Crystal & Method & Remark & Interatomic distance of the former O–H bond in the product [Å] & O–H Mayer bond order in the product (broken bond) & Newly formed Ru–O bond distance in the product [Å] & BO_Mayer(Ru–O) of the new bond in the product & Newly formed Ru–H bond distance in the product [Å] & BO_Mayer(Ru–H) of the new bond in the product \\
\hline
gas-phase CH3OH activation by RuH2(PF3)3 through oxidative addition to yield RuH3(CH3O)(PF3)3 & ωB97X-D3(BJ) & a species has a lower, rearranged form; a species is a high-lying quintet, not what would really form & 2.86 & 0.00 & 1.91 & 0.91 & 1.72 & 0.70 \\